Simulation summary

We ran PBEsol ΔSCF on r2SCAN+rVV10 geometries on an Al atom (in C3H8AlO2; bonded to 2 O, and to 3 O of the surface) of the adsorbed product of the step O-AlMe(OiPr)* + H2O → O-Al(OH)(OiPr)* + CH4 (earlier: AlMe2(OiPr) monomer binds at O-H and loses Me as CH4) on surface-hydroxylated (0001) α-Al2O3 (areal density of bridging OH = 15.3 nm⁻²) (coverage 0.73 per nm²) (remark: not checked against measurements; the product may have lower forms) and found that its ΔEb(Al 2p3/2) relative to the Al site with bonds to O and 2 C in an isolated Me2Al(OiPr) molecule is -1.83 eV.
We ran r2SCAN ΔSCF on r2SCAN+rVV10 geometries on a surface Al atom (bonded to 6 Ru and 3 Al, and to S of the adsorbate; 0.1 Å above the adsorbate-free surface's top heavy atom) beside intact adsorbed SOCl2 on bare RuAl(110) (coverage 1.00 per nm²) (remark: its lab check passed, but had no case like this; partly dissociated, with a bond stretched by over 18%; at best metastable, as a reacted form is lower) and found that its Al 2p3/2 binding energy shift relative to the substrate peak is 0.40 eV, its ΔBE_initial(Al 2p3/2) vs. substrate peak is 0.63 eV and its Al 2p3/2 XPS shift due to final-state effects, measured from the substrate's own peak is -0.23 eV.
When a surface Al atom (bonded to 6 Ni and 4 Al, and to Cl of the adsorbate; 0.1 Å above the adsorbate-free surface's top heavy atom; one of 2 alike) beside intact adsorbed BCl3 on bare NiAl(110) (coverage 1.08 per nm²) is calculated with RPBE ΔSCF on r2SCAN+rVV10 geometries (remark: its lab check passed, but had no case like this), the Al 2p3/2 binding energy shift relative to the substrate peak is 0.45 eV.
When a surface Al atom (bonded to 3 N, and to Cl of the adsorbate; level with the adsorbate-free surface's top heavy atom; Al-N 1.84 to 1.91 Å, Al-adsorbate Cl 2.29 Å; one of 2 alike) beside intact adsorbed HfCl4 on bare AlN (10-10) substrate (coverage 1.08 per nm²) is calculated with r2SCAN ΔSCF on r2SCAN+rVV10 geometries (remark: its lab check passed, but had no case like this), the Al 2p3/2 binding energy shift relative to the substrate peak is 1.25 eV, the ΔBE_initial(Al 2p3/2) vs. substrate peak is 1.17 eV and the Al 2p3/2 XPS shift due to final-state effects, measured from the substrate's own peak is 0.08 eV.